Cr replacing Si in sinoite (Si₂N₂O) (spin-polarized, total moment 1 μB at charge state +1 and 2 μB at charge state 0) was studied in HISS (remark: this method missed its lab check), where its (+/0) defect level above the top of the valence band equals 0.79 eV and its (+/0) defect level below the bottom of the conduction band equals 6.64 eV.
Within r²SCAN, Cl replacing O paired with Zr replacing Al in alpha-Al₂O₃ (ground-state configuration in each charge state) (remark: the spin is unsure; not checked against measurements) is found to have a (+/0) defect level above the top of the valence band of 5.83 eV, a pressure coefficient of the (+1/0) transition level relative to the valence band maximum of 12 meV/GPa and a pressure coefficient of the energy separation from the (+1/0) level up to the CBM of 37 meV/GPa.
Within HSE, N replacing O paired with Li in an interstitial position in alpha-quartz SiO₂ (spin-polarized, total moment 1 μB at charge state +1 and 0 μB at charge state 0) is found to have a (+/0) defect level above the top of the valence band of 2.33 eV and a (+/0) defect level below the bottom of the conduction band of 5.49 eV.
Within G0W0 from r2SCAN + r2SCAN relaxation energies, K in an interstitial position in B₄C (space group Cm) (remark: a lower state may be missing; the carriers may be the host's own; the host's gap may be too narrow; not converged with the cell's size; not checked against measurements) is found to have a (+/0) defect level above the top of the valence band of 2.62 eV.